According to r²SCAN+D4, LiAg2PSe4 (space group I-42m) has a calculated bandgap energy of 1.20 eV. According to MS-B86bl, the (10-10) surface of Zr2Ni4ZnAl (space group P-3m1) (14.1 Å film) has a calculated bandgap energy of 0.00 eV. According to HSE06 hybrid DFT, monoclinic Cu4ZrSnS6 (space group Cm) has a calculated bandgap energy of 1.05 eV. At the HSE06 hybrid DFT level, tetragonal V7Ge (space group I4/mmm) shows a calculated bandgap energy of 0.00 eV. At the DFT (PBEsol) level, tetragonal SrRuRhSi2 (space group I-4m2) shows a calculated bandgap energy of 0.00 eV. According to HSE06 hybrid DFT, the monoclinic Ca3Zn2As4 (010) surface (space group C2/m) (4.1 Å film) has a calculated bandgap energy of 1.25 eV. According to HSEsol, tetragonal Sc2PdCu2 (space group P4/mbm) has a calculated bandgap energy of 0.00 eV. At the mTASK level, monoclinic diindium pentatelluride (space group C2/m) shows a calculated bandgap energy of 1.24 eV. At the rMS-RPBEl level, a (100) surface slab of Y3Sc7 (about 8 Å thick ({110} on the underlying cubic axes)) shows a calculated bandgap energy of 0.00 eV. At the HSE12 level, orthorhombic In2SnMoO8 (space group Cmmm) shows a calculated bandgap energy of 2.69 eV. According to r2SCAN meta-GGA, the L1₂-ordered Pt3Ag (311) surface (3.6 Å film) has a calculated bandgap energy of 0.00 eV. According to sX-LDA, Mg4Ga2BiSbN8 (space group Pm) has a calculated bandgap energy of 1.14 eV. At the HSE06 hybrid DFT level, the rhombohedral AgSn2Sb (11-20) surface (space group R-3m) (4.2 Å film) shows a calculated bandgap energy of 0.00 eV. According to HISS, the tetragonal Ag2InBS4 (100) surface (space group I-4) (5.5 Å film) has a calculated bandgap energy of 2.54 eV. At the DFT (PBEsol) level, the (001) surface of Ti2NbSn (space group Cmcm) (7.1 Å film) shows a calculated bandgap energy of 0.00 eV. At the HSE06 hybrid DFT level, the tetragonal Nb2Ir2In (100) surface (space group P4/mbm) (7.7 Å film) shows a calculated bandgap energy of 0.00 eV.